Relaxed structures from a DFT study of Cl substituting for Cu at the coincidence interface of Al-terminated θ-CuAl2(001) with Ta-terminated WC-type TaN(0001)

They can include metastable forms and reference structures, such as a clean host or a free molecule. Learned potentials proposed many of the starting structures, and made any amorphous part.

A periodic cell (Al62Cu31N45Ta60), relaxed in r2SCAN with the first 48 atoms held:
198
Lattice="6.0007 6.0007 0 -12.0015 6.0007 0 -0.9272 -0.064 23.9931" pbc="T T T"
Cu -1.676 2.666 0.045
Cu 0.016 4.354 0.049
Al -8.408 5.082 0.227
Al -3.831 6.52 0.214
Al -1 6.489 0.239
Al 1.745 6.916 0.224
Al -7.107 9.763 0.186
Al -3.812 3.678 0.258
Al -6.543 7.135 0.324
Al -4.467 9.224 0.326
Al 0.644 2.031 0.43
Al 2.367 4.183 0.426
Al 4.484 6.301 0.42
Al -0.233 8.9 1.346
N -9.531 5.256 20.32
N -7.523 7.259 20.347
N -5.535 9.249 20.348
N -1.137 2.862 20.418
N -3.934 3.651 20.368
N -6.737 4.447 20.389
N 0.883 4.844 20.41
N -1.928 5.659 20.368
N -12.331 6.046 20.366
N -4.745 6.469 20.356
N 2.879 6.842 20.411
N 0.071 7.654 20.395
N -10.321 8.055 20.365
N -2.721 8.462 20.39
N -8.333 10.058 20.376
Ta -4.314 2.047 21.843
Ta -5.137 4.861 21.806
Ta -7.973 5.676 21.791
Ta -0.339 6.023 21.839
Ta -10.721 6.429 21.774
Ta -3.154 6.846 21.805
Ta -8.712 8.436 21.81
Ta -3.969 9.682 21.793
Ta -6.727 10.421 21.815
Ta -1.525 1.22 21.89
Ta 0.488 3.234 21.888
Ta -2.366 4.076 21.852
Ta 2.478 5.23 21.939
Ta -5.948 7.657 21.87
Ta -1.124 8.832 21.93
Cu -6.841 4.748 23.86
Cu -3.059 8.53 23.858
Cu -11.805 5.641 23.961
Cu -9.945 7.494 23.956
Cu -2.882 2.018 1.958
Cu 0.565 5.55 1.993
Cu -8.282 8.484 1.968
Cu -5.824 10.948 1.962
Cu -5.415 5.386 2.055
Cu -2.664 8.141 2.088
Al -1.427 4.04 2.466
Al -9.727 6.369 2.538
Al -0.621 1.221 3.029
Al 1.412 3.259 3.009
Al -7.761 4.429 3.237
Al -4.627 3.25 3.326
Al -3.324 6.062 3.288
Al -6.528 7.314 3.292
Al -4.571 9.277 3.306
Al -7.717 10.375 3.338
Al 2.433 6.175 3.388
Al -0.584 7.317 3.413
Cu -2.608 2.271 4.317
Cu -8.657 8.152 4.317
Cu 0.323 5.225 4.363
Cu -5.623 5.297 4.413
Cu -5.577 11.316 4.355
Cu -2.604 8.289 4.481
Al -0.576 3.199 5.34
Al 2.38 4.245 5.518
Al -3.531 4.312 5.469
Al -10.649 7.253 5.506
Al -4.659 7.368 5.5
Al -6.641 9.277 5.483
Al -6.589 3.261 5.571
Al 4.375 6.244 5.585
Al 1.3 7.292 5.609
Al -7.714 6.14 5.658
Al -1.694 6.243 5.711
Al -3.664 10.311 5.777
Cu -2.613 2.273 6.7
Cu -8.662 8.264 6.739
Cu 0.359 5.237 6.785
Cu -5.484 5.311 6.774
Cu -2.552 8.343 6.963
Cu -5.7 11.407 6.963
Cu -5.174 8.926 7.359
Al -0.209 1.903 7.735
Al -4.943 2.975 7.817
Al -2.891 4.769 7.976
Al -7.421 4.317 8.054
Al -9.602 6.229 8.062
Al -6.721 7.098 8.132
Al 1.779 3.721 8.214
Al -7.274 9.914 8.169
Al 1.843 6.47 8.313
Al -0.992 6.853 8.338
Al -3.962 7.18 8.53
Cu 4.304 6.222 8.594
Cu -0.622 4.206 8.803
Cu -3.644 9.812 8.937
Cu -2.616 2.502 8.991
Cu -5.236 5.073 9.128
Cu -8.648 8.197 9.187
Al -0.354 0.058 10.803
Al 1.608 2.035 10.825
Al -3.901 3.641 10.821
Al 3.688 4.099 10.768
Al 0.882 4.868 10.795
Al -9.514 5.323 10.838
Al -1.832 5.64 10.795
Al 2.908 6.876 10.822
Al 0.093 7.606 10.807
Al -2.67 8.395 10.824
Al -5.471 9.268 10.782
Al -1.123 2.895 10.876
Al -6.802 4.409 10.852
Al -7.405 7.164 10.886
Al -4.702 6.507 10.955
Ta -1.513 1.245 13.13
Ta -4.319 2.043 13.112
Ta 0.495 3.239 13.11
Ta -2.312 4.058 13.123
Ta -5.108 4.84 13.146
Ta 2.494 5.239 13.082
Ta -7.91 5.636 13.105
Ta -0.303 6.038 13.128
Ta -10.714 6.432 13.109
Ta -3.094 6.842 13.135
Ta -5.905 7.657 13.116
Ta -8.709 8.438 13.122
Ta -1.104 8.837 13.118
Ta -3.899 9.637 13.141
Ta -6.705 10.439 13.094
N -1.123 2.857 14.589
N -3.925 3.649 14.592
N -6.722 4.449 14.59
N 0.887 4.849 14.582
N -9.523 5.255 14.581
N -1.913 5.656 14.599
N -12.325 6.049 14.577
N -4.719 6.455 14.595
N 2.876 6.851 14.583
N -7.52 7.254 14.58
N 0.079 7.652 14.593
N -10.321 8.051 14.578
N -2.714 8.451 14.594
N -5.52 9.26 14.583
N -8.321 10.054 14.571
Ta -1.522 1.249 16.03
Ta -4.319 2.046 16.032
Ta 0.48 3.249 16.029
Ta -2.318 4.048 16.033
Ta -5.118 4.847 16.03
Ta 2.481 5.249 16.026
Ta -7.919 5.649 16.019
Ta -0.315 6.048 16.035
Ta -10.723 6.451 16.017
Ta -3.116 6.848 16.032
Ta -5.919 7.65 16.022
Ta -8.721 8.451 16.017
Ta -1.116 8.847 16.034
Ta -3.919 9.65 16.021
Ta -6.723 10.452 16.017
N -1.125 2.852 17.492
N -3.924 3.648 17.487
N -6.725 4.448 17.481
N 0.878 4.85 17.492
N -9.526 5.253 17.465
N -1.921 5.651 17.488
N -12.332 6.055 17.473
N -4.725 6.453 17.479
N 2.876 6.85 17.492
N -7.525 7.254 17.469
N 0.078 7.651 17.492
N -10.329 8.058 17.473
N -2.719 8.452 17.483
N -5.527 9.254 17.469
N -8.329 10.057 17.476
Ta -4.325 2.045 18.947
Ta -2.324 4.048 18.943
Ta -5.126 4.848 18.931
Ta -7.924 5.648 18.915
Ta -0.321 6.05 18.947
Ta -10.729 6.453 18.911
Ta -3.123 6.851 18.931
Ta -5.926 7.651 18.923
Ta -8.726 8.453 18.922
Ta -3.923 9.649 18.916
Ta -6.728 10.452 18.923
Ta -1.526 1.251 18.953
Ta 0.474 3.251 18.953
Ta 2.476 5.25 18.955
Ta -1.123 8.849 18.953

A periodic cell (Al62ClCu30N45Ta60), relaxed in r2SCAN with the first 48 atoms held:
198
Lattice="6.0007 6.0007 0 -12.0015 6.0007 0 -0.9272 -0.064 23.9931" pbc="T T T"
Cu -1.676 2.666 0.045
Cu 0.016 4.354 0.049
Al -8.408 5.082 0.227
Al -3.831 6.52 0.214
Al -1 6.489 0.239
Al 1.745 6.916 0.224
Al -7.107 9.763 0.186
Al -3.812 3.678 0.258
Al -6.543 7.135 0.324
Al -4.467 9.224 0.326
Al 0.644 2.031 0.43
Al 2.367 4.183 0.426
Al 4.484 6.301 0.42
Al -0.233 8.9 1.346
N -9.531 5.256 20.32
N -7.523 7.259 20.347
N -5.535 9.249 20.348
N -1.137 2.862 20.418
N -3.934 3.651 20.368
N -6.737 4.447 20.389
N 0.883 4.844 20.41
N -1.928 5.659 20.368
N -12.331 6.046 20.366
N -4.745 6.469 20.356
N 2.879 6.842 20.411
N 0.071 7.654 20.395
N -10.321 8.055 20.365
N -2.721 8.462 20.39
N -8.333 10.058 20.376
Ta -4.314 2.047 21.843
Ta -5.137 4.861 21.806
Ta -7.973 5.676 21.791
Ta -0.339 6.023 21.839
Ta -10.721 6.429 21.774
Ta -3.154 6.846 21.805
Ta -8.712 8.436 21.81
Ta -3.969 9.682 21.793
Ta -6.727 10.421 21.815
Ta -1.525 1.22 21.89
Ta 0.488 3.234 21.888
Ta -2.366 4.076 21.852
Ta 2.478 5.23 21.939
Ta -5.948 7.657 21.87
Ta -1.124 8.832 21.93
Cu -6.841 4.748 23.86
Cu -3.059 8.53 23.858
Cu -11.805 5.641 23.961
Cu -9.945 7.494 23.956
Cu -8.271 8.467 1.923
Cu -5.836 10.932 1.923
Cu -2.887 2.042 1.952
Cu 0.537 5.559 1.982
Cu -5.458 5.358 2.059
Cu -2.688 8.106 2.063
Al -1.458 4.061 2.481
Al -9.754 6.366 2.508
Al -0.635 1.236 2.981
Al 1.363 3.251 2.956
Al -7.828 4.409 3.231
Al -4.649 3.24 3.325
Al 4.233 4.37 3.26
Al -3.412 6.062 3.298
Al -6.564 7.273 3.283
Al -4.649 9.195 3.251
Al 2.389 6.213 3.356
Al -0.617 7.324 3.403
Cu -8.699 8.167 4.224
Cu -2.607 2.32 4.31
Cu 0.255 5.229 4.336
Cu -5.655 11.267 4.267
Cu -5.678 5.273 4.421
Cu -2.669 8.247 4.441
Al -10.694 7.217 5.338
Al 2.25 4.208 5.403
Al 4.257 6.253 5.426
Al -6.675 9.193 5.431
Al -0.553 3.189 5.466
Al -3.635 4.312 5.489
Al -6.681 3.248 5.592
Al -7.787 6.151 5.582
Al -4.715 7.332 5.603
Al 1.266 7.298 5.582
Al -3.716 10.266 5.623
Al -1.762 6.215 5.667
Cu -2.606 2.309 6.691
Cu -8.776 8.208 6.651
Cu -5.836 11.348 6.725
Cu -5.726 5.253 6.811
Cu 0.267 5.275 6.771
Cu -2.644 8.269 6.889
Cu -5.157 9.089 7.421
Al 3.872 4.479 7.492
Al -4.856 2.953 7.768
Al -2.99 4.922 7.944
Al -6.768 7.252 8.004
Al -10.472 7.054 8.066
Al 1.444 3.713 8.241
Al 2.04 6.447 8.201
Al -1.107 0.888 8.299
Al -7.316 3.76 8.321
Al -0.955 6.933 8.309
Al -4.063 7.308 8.588
Cl -9.296 5.198 8.75
Cu -0.811 4.333 8.819
Cu -2.702 2.599 9.004
Cu -5.266 5.078 9.115
Cu -8.577 8.523 9.073
Cu -6.455 10.47 9.11
Al 1.699 2.095 10.838
Al 3.709 4.151 10.832
Al 0.873 4.869 10.787
Al -1.837 5.648 10.809
Al 2.868 6.935 10.832
Al -7.447 7.224 10.838
Al -2.645 8.394 10.834
Al -5.384 9.152 10.819
Al -1.105 2.878 10.851
Al -3.926 3.652 10.853
Al -6.782 4.422 10.909
Al -12.261 6.123 10.884
Al 0.08 7.63 10.854
Al -9.534 5.24 10.996
Al -4.697 6.484 10.963
Ta -1.499 1.242 13.132
Ta -4.31 2.041 13.132
Ta 0.511 3.243 13.112
Ta -2.298 4.044 13.126
Ta 2.503 5.252 13.099
Ta -7.891 5.646 13.125
Ta -0.289 6.031 13.138
Ta -10.69 6.446 13.139
Ta -3.084 6.831 13.142
Ta -5.903 7.654 13.121
Ta -8.692 8.45 13.142
Ta -3.886 9.627 13.139
Ta -6.687 10.444 13.149
Ta -5.103 4.835 13.163
Ta -1.095 8.829 13.152
N -1.111 2.853 14.592
N -3.916 3.648 14.604
N -6.715 4.451 14.608
N 0.897 4.847 14.593
N -9.512 5.253 14.594
N -1.904 5.651 14.604
N -12.31 6.055 14.597
N -4.711 6.452 14.603
N 2.887 6.852 14.594
N -7.512 7.256 14.596
N 0.086 7.648 14.607
N -10.311 8.059 14.595
N -2.709 8.446 14.607
N -5.507 9.255 14.598
N -8.312 10.061 14.589
Ta -1.513 1.251 16.038
Ta -4.312 2.045 16.043
Ta 0.488 3.25 16.037
Ta -2.311 4.046 16.038
Ta -5.111 4.845 16.04
Ta 2.489 5.25 16.037
Ta -7.912 5.649 16.031
Ta -0.309 6.045 16.043
Ta -10.714 6.453 16.032
Ta -3.11 6.845 16.039
Ta -5.91 7.649 16.032
Ta -8.712 8.453 16.03
Ta -1.11 8.845 16.045
Ta -3.91 9.648 16.032
Ta -6.713 10.452 16.031
N -1.12 2.852 17.497
N -3.918 3.648 17.493
N -6.72 4.447 17.489
N 0.883 4.85 17.498
N -9.52 5.252 17.473
N -1.916 5.649 17.493
N -12.326 6.057 17.482
N -4.72 6.452 17.485
N 2.881 6.851 17.499
N -7.519 7.254 17.476
N 0.082 7.65 17.499
N -10.323 8.059 17.481
N -2.715 8.45 17.489
N -5.521 9.253 17.477
N -8.324 10.058 17.485
Ta -2.321 4.048 18.946
Ta -5.123 4.848 18.935
Ta -7.92 5.648 18.92
Ta -10.725 6.453 18.917
Ta -3.12 6.85 18.935
Ta -5.923 7.651 18.928
Ta -8.723 8.454 18.927
Ta -3.919 9.649 18.921
Ta -6.725 10.452 18.929
Ta -1.523 1.252 18.958
Ta -4.322 2.045 18.952
Ta 0.477 3.251 18.957
Ta 2.478 5.25 18.96
Ta -0.318 6.049 18.951
Ta -1.12 8.848 18.958

A periodic cell (Al62ClCu30N45Ta60), relaxed in r2SCAN with the first 48 atoms held:
198
Lattice="6.0007 6.0007 0 -12.0015 6.0007 0 -0.9272 -0.064 23.9931" pbc="T T T"
Cu -1.676 2.666 0.045
Cu 0.016 4.354 0.049
Al -8.408 5.082 0.227
Al -3.831 6.52 0.214
Al -1 6.489 0.239
Al 1.745 6.916 0.224
Al -7.107 9.763 0.186
Al -3.812 3.678 0.258
Al -6.543 7.135 0.324
Al -4.467 9.224 0.326
Al 0.644 2.031 0.43
Al 2.367 4.183 0.426
Al 4.484 6.301 0.42
Al -0.233 8.9 1.346
N -9.531 5.256 20.32
N -7.523 7.259 20.347
N -5.535 9.249 20.348
N -1.137 2.862 20.418
N -3.934 3.651 20.368
N -6.737 4.447 20.389
N 0.883 4.844 20.41
N -1.928 5.659 20.368
N -12.331 6.046 20.366
N -4.745 6.469 20.356
N 2.879 6.842 20.411
N 0.071 7.654 20.395
N -10.321 8.055 20.365
N -2.721 8.462 20.39
N -8.333 10.058 20.376
Ta -4.314 2.047 21.843
Ta -5.137 4.861 21.806
Ta -7.973 5.676 21.791
Ta -0.339 6.023 21.839
Ta -10.721 6.429 21.774
Ta -3.154 6.846 21.805
Ta -8.712 8.436 21.81
Ta -3.969 9.682 21.793
Ta -6.727 10.421 21.815
Ta -1.525 1.22 21.89
Ta 0.488 3.234 21.888
Ta -2.366 4.076 21.852
Ta 2.478 5.23 21.939
Ta -5.948 7.657 21.87
Ta -1.124 8.832 21.93
Cu -6.841 4.748 23.86
Cu -3.059 8.53 23.858
Cu -11.805 5.641 23.961
Cu -9.945 7.494 23.956
Cu -8.204 8.457 1.932
Cu -5.753 10.89 1.938
Cu -2.839 2.034 1.952
Cu -5.319 5.344 2.045
Cu 0.632 5.524 1.992
Cu -2.58 8.098 2.097
Al -1.334 4.018 2.447
Al -9.657 6.366 2.505
Al -0.534 1.207 2.972
Al 1.489 3.241 3.025
Al -6.419 7.288 3.247
Al -4.569 3.222 3.322
Al -7.698 4.419 3.257
Al -3.256 6.066 3.308
Al -4.466 9.225 3.293
Al -7.676 10.39 3.26
Al 2.516 6.199 3.36
Al -0.509 7.29 3.397
Cu -8.551 8.133 4.247
Cu -2.451 2.312 4.292
Cu -5.445 11.301 4.277
Cu 0.451 5.241 4.377
Cu -5.528 5.283 4.412
Cu -2.505 8.253 4.51
Al -6.515 9.223 5.318
Al -0.365 3.211 5.435
Al -3.421 4.366 5.413
Al -10.525 7.252 5.434
Al 2.528 4.258 5.516
Al 4.542 6.284 5.489
Al 1.372 7.373 5.523
Al -6.512 3.274 5.594
Al -7.597 6.116 5.612
Al -4.558 7.361 5.558
Al -1.54 6.218 5.726
Al -3.51 10.226 5.777
Cu -2.388 2.471 6.652
Cu -8.538 8.161 6.682
Cu 0.534 5.219 6.843
Cu -5.373 5.298 6.793
Cu -5.48 11.351 6.758
Cu -2.439 8.267 7.014
Cu -5.351 8.925 7.399
Al 2.649 6.343 7.594
Al -7.645 10.21 7.607
Al 1.374 2.912 7.727
Al -5.08 2.651 7.989
Al -7.427 4.381 7.996
Al -3.039 4.669 8.002
Al -0.689 1.069 8.239
Al -6.821 7.094 8.192
Al -9.567 6.383 8.261
Al -0.984 6.574 8.412
Cu -0.741 3.88 8.544
Al -4.034 7.154 8.496
Cu -2.746 2.383 8.938
Cu -3.602 9.76 8.851
Cu -5.28 4.969 9.122
Cu -5.894 10.778 9.1
Cl 2.363 5.139 9.897
Al -7.873 9.731 10.741
Al -1.181 2.79 10.787
Al -3.975 3.654 10.801
Al -6.857 4.388 10.849
Al -9.633 5.257 10.845
Al -2.084 5.689 10.816
Al -7.577 7.096 10.757
Al -0.036 7.634 10.845
Al -10.294 7.985 10.76
Al -2.716 8.392 10.839
Al -5.317 9.096 10.781
Al 0.356 4.763 10.873
Al -4.791 6.454 10.943
Al 2.845 7.173 10.937
Al -0.353 0.16 10.955
Ta -1.549 1.236 13.144
Ta -4.382 2.049 13.128
Ta 0.474 3.218 13.108
Ta -2.338 4.032 13.093
Ta 2.453 5.237 13.144
Ta -7.929 5.641 13.095
Ta -0.346 6.038 13.142
Ta -10.713 6.438 13.135
Ta -3.14 6.836 13.148
Ta -5.953 7.659 13.098
Ta -8.737 8.453 13.089
Ta -1.15 8.835 13.134
Ta -3.924 9.637 13.148
Ta -6.726 10.454 13.129
Ta -5.142 4.838 13.156
N -1.147 2.855 14.593
N -3.945 3.647 14.595
N -6.751 4.448 14.595
N 0.863 4.842 14.59
N -9.538 5.255 14.592
N -1.947 5.647 14.596
N -12.34 6.059 14.596
N -4.752 6.456 14.595
N 2.845 6.842 14.598
N -7.545 7.258 14.573
N 0.044 7.647 14.61
N -10.337 8.059 14.585
N -2.741 8.448 14.606
N -5.542 9.255 14.589
N -8.35 10.062 14.58
Ta -1.54 1.249 16.041
Ta -4.34 2.044 16.042
Ta 0.462 3.249 16.034
Ta -2.338 4.044 16.033
Ta -5.138 4.846 16.033
Ta 2.462 5.247 16.04
Ta -7.937 5.65 16.02
Ta -0.339 6.044 16.043
Ta -10.737 6.453 16.026
Ta -3.139 6.845 16.037
Ta -5.938 7.65 16.021
Ta -8.737 8.453 16.019
Ta -1.138 8.846 16.042
Ta -3.936 9.649 16.028
Ta -6.739 10.453 16.025
N -1.138 2.851 17.495
N -3.937 3.647 17.489
N -6.738 4.448 17.484
N 0.864 4.849 17.498
N -9.537 5.253 17.468
N -1.936 5.648 17.49
N -12.343 6.056 17.479
N -4.74 6.452 17.48
N 2.863 6.85 17.499
N -7.537 7.255 17.469
N 0.063 7.649 17.496
N -10.339 8.059 17.477
N -2.734 8.451 17.487
N -5.539 9.253 17.473
N -8.341 10.056 17.481
Ta -2.331 4.048 18.945
Ta -5.133 4.848 18.933
Ta -7.929 5.649 18.916
Ta -10.734 6.454 18.915
Ta -3.13 6.851 18.933
Ta -5.932 7.651 18.924
Ta -8.732 8.453 18.924
Ta -3.929 9.649 18.918
Ta -6.734 10.452 18.926
Ta -1.532 1.251 18.958
Ta -4.332 2.045 18.951
Ta 0.467 3.25 18.956
Ta 2.469 5.25 18.96
Ta -0.328 6.049 18.95
Ta -1.13 8.849 18.956

A periodic cell (Al62ClCu30N45Ta60), relaxed in r2SCAN with the first 48 atoms held:
198
Lattice="6.0007 6.0007 0 -12.0015 6.0007 0 -0.9272 -0.064 23.9931" pbc="T T T"
Cu -1.676 2.666 0.045
Cu 0.016 4.354 0.049
Al -8.408 5.082 0.227
Al -3.831 6.52 0.214
Al -1 6.489 0.239
Al 1.745 6.916 0.224
Al -7.107 9.763 0.186
Al -3.812 3.678 0.258
Al -6.543 7.135 0.324
Al -4.467 9.224 0.326
Al 0.644 2.031 0.43
Al 2.367 4.183 0.426
Al 4.484 6.301 0.42
Al -0.233 8.9 1.346
N -9.531 5.256 20.32
N -7.523 7.259 20.347
N -5.535 9.249 20.348
N -1.137 2.862 20.418
N -3.934 3.651 20.368
N -6.737 4.447 20.389
N 0.883 4.844 20.41
N -1.928 5.659 20.368
N -12.331 6.046 20.366
N -4.745 6.469 20.356
N 2.879 6.842 20.411
N 0.071 7.654 20.395
N -10.321 8.055 20.365
N -2.721 8.462 20.39
N -8.333 10.058 20.376
Ta -4.314 2.047 21.843
Ta -5.137 4.861 21.806
Ta -7.973 5.676 21.791
Ta -0.339 6.023 21.839
Ta -10.721 6.429 21.774
Ta -3.154 6.846 21.805
Ta -8.712 8.436 21.81
Ta -3.969 9.682 21.793
Ta -6.727 10.421 21.815
Ta -1.525 1.22 21.89
Ta 0.488 3.234 21.888
Ta -2.366 4.076 21.852
Ta 2.478 5.23 21.939
Ta -5.948 7.657 21.87
Ta -1.124 8.832 21.93
Cu -6.841 4.748 23.86
Cu -3.059 8.53 23.858
Cu -11.805 5.641 23.961
Cu -9.945 7.494 23.956
Cu -8.276 8.498 1.932
Cu -5.819 10.948 1.923
Cu -2.892 2.092 1.961
Cu 0.562 5.552 2.01
Cu -5.396 5.387 2.054
Cu -2.629 8.078 2.065
Al -1.387 4.046 2.437
Al -9.703 6.38 2.508
Al -0.617 1.285 2.965
Al 1.386 3.298 3.038
Al -7.721 4.438 3.205
Al -6.49 7.35 3.241
Al -4.535 9.287 3.213
Al 4.262 4.432 3.253
Al -3.329 6.063 3.329
Al 2.459 6.242 3.329
Al -4.611 3.307 3.355
Al -0.536 7.34 3.421
Cu -8.666 8.217 4.238
Cu -5.566 11.377 4.246
Cu -2.503 2.434 4.316
Cu -5.624 5.343 4.431
Cu 0.376 5.279 4.43
Cu -2.568 8.321 4.438
Al -10.728 7.409 5.419
Al -6.664 9.304 5.377
Al 2.439 4.352 5.547
Al -7.741 6.254 5.5
Al 4.391 6.397 5.487
Al 1.452 7.355 5.49
Al -4.659 7.483 5.466
Al -6.515 3.247 5.584
Al -3.568 4.445 5.569
Al -3.662 10.335 5.581
Al -0.516 3.376 5.733
Al -1.636 6.289 5.692
Cu -8.738 8.267 6.648
Cu -2.598 2.471 6.73
Cu -5.669 11.45 6.664
Cu -5.499 5.55 6.833
Cu -2.609 8.342 6.915
Cu 0.465 5.457 6.956
Cu -5.266 9.094 7.329
Al -7.824 4.584 7.551
Al 2.746 6.142 7.856
Al 0.84 7.922 7.937
Al -7.616 10.129 7.854
Al 1.442 3.379 8.003
Al -6.874 7.258 8.024
Al -0.622 1.328 8.15
Al -9.76 6.372 8.055
Al -3.27 4.633 8.273
Al -1.343 6.576 8.443
Al -4.149 7.188 8.438
Cu -0.862 3.921 8.536
Cl -6.036 4.011 8.914
Cu -2.882 2.32 9.024
Cu -3.6 9.701 8.956
Cu -5.661 11.024 9.007
Cu -8.721 8.324 9.14
Al 1.625 2.018 10.834
Al -1.186 2.816 10.831
Al 3.686 4.078 10.781
Al 0.784 4.761 10.784
Al -9.576 5.268 10.839
Al -7.442 7.182 10.831
Al -0.019 7.529 10.843
Al -2.714 8.344 10.848
Al -5.455 9.234 10.806
Al -0.369 0.13 10.941
Al -3.871 3.623 10.907
Al -1.916 5.555 10.865
Al -4.696 6.387 10.878
Al 2.794 6.823 10.853
Al -6.832 4.418 10.996
Ta -1.529 1.232 13.146
Ta -4.337 2.026 13.133
Ta 0.49 3.218 13.111
Ta -2.304 4.022 13.146
Ta -5.117 4.827 13.121
Ta 2.478 5.22 13.102
Ta -7.926 5.638 13.128
Ta -0.312 6.017 13.145
Ta -10.708 6.422 13.128
Ta -3.111 6.822 13.136
Ta -5.912 7.643 13.109
Ta -8.708 8.433 13.126
Ta -1.12 8.815 13.133
Ta -3.911 9.626 13.15
Ta -6.716 10.432 13.128
N -1.125 2.84 14.604
N -3.93 3.641 14.598
N -6.73 4.441 14.592
N 0.88 4.832 14.59
N -9.525 5.243 14.598
N -1.919 5.641 14.606
N -12.33 6.043 14.593
N -4.729 6.444 14.59
N 2.864 6.838 14.594
N -7.525 7.247 14.588
N 0.067 7.635 14.606
N -10.325 8.047 14.589
N -2.721 8.438 14.601
N -5.527 9.246 14.589
N -8.333 10.046 14.585
Ta -1.527 1.24 16.041
Ta -4.326 2.038 16.04
Ta 0.476 3.24 16.037
Ta -2.324 4.038 16.042
Ta -5.124 4.839 16.032
Ta 2.475 5.24 16.036
Ta -7.923 5.642 16.027
Ta -0.322 6.037 16.044
Ta -10.726 6.444 16.027
Ta -3.122 6.839 16.035
Ta -5.923 7.641 16.024
Ta -8.725 8.443 16.025
Ta -1.122 8.838 16.04
Ta -3.923 9.64 16.028
Ta -6.727 10.444 16.027
N -1.128 2.845 17.498
N -3.929 3.643 17.491
N -6.728 4.442 17.484
N 0.875 4.844 17.499
N -9.528 5.247 17.47
N -1.926 5.645 17.493
N -12.335 6.049 17.481
N -4.729 6.447 17.48
N 2.872 6.845 17.499
N -7.527 7.249 17.473
N 0.073 7.645 17.497
N -10.331 8.052 17.48
N -2.724 8.446 17.486
N -5.53 9.247 17.474
N -8.332 10.051 17.482
Ta -2.326 4.045 18.947
Ta -5.128 4.845 18.932
Ta -7.925 5.645 18.918
Ta -10.73 6.45 18.916
Ta -3.125 6.848 18.933
Ta -5.927 7.648 18.925
Ta -8.727 8.45 18.925
Ta -3.924 9.646 18.919
Ta -6.729 10.448 18.927
Ta -1.528 1.248 18.958
Ta -4.327 2.043 18.951
Ta 0.472 3.247 18.957
Ta 2.474 5.247 18.96
Ta -0.323 6.046 18.951
Ta -1.125 8.846 18.956
